Simulation summary

Fm-3m Cu(111) on Pnna BiTaO4(110) was studied in r2SCAN+rVV10, where its smallest cross-interface atomic separation equals 1.94 Å and its potential step due to the interface dipole equals 0.26 eV. Within r2SCAN+rVV10, Pmn21 WTe2(001) on I-42d ZnSnP2(110) is found to have a smallest cross-interface atomic separation of 3.44 Å and a potential step due to the interface dipole of -0.18 eV. tetragonal TaO$_{2}$(100) on a HfO$_{2}$(011) [Pbca] substrate was studied in r2SCAN+rVV10, where its smallest cross-interface atomic separation equals 1.95 Å and its potential step due to the interface dipole equals 1.61 eV. Ia-3 Sc2O3(110) on I-42d SiO2(100) was studied in r2SCAN+rVV10, where its smallest cross-interface atomic separation equals 1.61 Å. Within r2SCAN+rVV10, hexagonal Os(10$\bar{1}$1) on a monoclinic ScAl$_{3}$N$_{4}$(010) [wurtzite (11-20)] substrate is found to have a smallest cross-interface atomic separation of 2.07 Å and a potential step due to the interface dipole of 1.71 eV. tetragonal LaCuOS(001) on a cubic C(100) substrate was studied in r2SCAN+rVV10, where its smallest cross-interface atomic separation equals 1.89 Å. tetragonal PdHg(101) on a TiO$_{2}$(110) [P4$_{2}$/mnm] substrate was studied in r2SCAN+rVV10, where its smallest cross-interface atomic separation equals 2.29 Å and its potential step due to the interface dipole equals -0.47 eV. Within r2SCAN+rVV10, trigonal Ti$_{6}$O(0001) on a cubic GaSb(111)A substrate is found to have a smallest cross-interface atomic separation of 2.63 Å and a potential step due to the interface dipole of 0.99 eV.